Calculated properties

Q: What does r²SCAN+rVV10 give for Ruddlesden-Popper-type Sr3Zr2O7 ((001) film at 0% biaxial strain, space group Cmc21, the ideal Ruddlesden-Popper cell's axes a ≤ b) (remark: not checked against measurements)?
A: The avg. Zr polar shift ∥ a is 0.016 Å, the average polar displacement of Zr along b is 0.016 Å, the mean Zr polar displacement along the c axis is 0.000 Å and the P_ion (formal charges) is 5.5 μC/cm².

Task: estimate the PBEsol result for Ruddlesden-Popper-type Ca3Zr2O7 (zero-stress Cmc2_1 structure, axes as in the ideal tetragonal RP cell, a ≤ b) (remark: not checked against measurements).
Answer: avg. Zr polar shift ∥ a 0.045 Å, average polar displacement of Zr along b 0.045 Å, mean Zr polar displacement along the c axis 0.000 Å and P_ion (formal charges) 15.6 μC/cm²